With LDA, we obtain for tetragonal RhNb [#123] an energy of formation of -0.4 eV/atom.